Simulation summary

We ran HSE06 on molybdenum on the silicon site (Mo_Si) (12-fold site) in monoclinic TiSi2 (C2/c) (substitution level 1/20) and found that its D(E) averaged from about 0.4 eV below to about 0.4 eV above EF is 0.262 states/eV per atom.

We ran LDA on monoclinic TiNi3Si8 (C2/m) and found that its D(E) averaged from about 0.4 eV below to about 0.4 eV above EF is 0.398 states/eV per atom.

When Au6Sn3Bi (Cmc21) is calculated with PBEsol, the formation enthalpy is -0.06 eV/atom.

We ran r2SCAN on the (11-20) surface plane of trigonal HgZnSeTe (P3m1) (8.6 Å thick) and found that its average nearest-neighbor distance is 2.568 Å, its slab thickness between the outermost nuclei is 7.576 Å and its smallest interatomic separation is 2.401 Å.

When the (110) surface plane of orthorhombic Y3Cu2 (Cmmm) (4.2 Å thick) is calculated with r2SCAN, the average nearest-neighbor distance is 2.660 Å, the slab thickness between the outermost nuclei is 2.857 Å and the smallest interatomic separation is 2.462 Å.

When hexagonal Mg2PtAl (P63/mmc) is calculated with r2SCAN, the V/N is 17.6 A^3/atom.

When the (100) surface plane of orthorhombic MgHg2Se3 (Imm2) (10.8 Å thick) is calculated with r2SCAN, the IP is 5.84 eV.

We ran r2SCAN on the neutral calcium vacancy (V_Ca) in tetragonal Ca2Rh3PtSn4 (P-4m2) (30-atom supercell) and found that its average outward breathing displacement of the defect's nearest neighbours is -0.013 Å and its maximum host-atom displacement Δr_max is 0.267 Å.